Simulation summary

DD-PBE0 on HSE06 geometries predicts that the (Nb_Hf + C_O) complex in baddeleyite-type hafnium oxide (charge -2, spin 1/2, on the O site with 4 Hf at a mean 2.20 Å, about C1 symmetry, nucleus: Hf with 7 O at 2.05 to 2.27 Å, 3.43 Å from the atom with the most spin) (remark: hardly checked against measurements for such a metal; the isotropic part lacks core polarization) has an isotropic ¹⁷⁷Hf hyperfine coupling a of 10.2 MHz and an axial ¹⁷⁷Hf hyperfine coupling b (A∥ = a + 2b) of -0.21 MHz.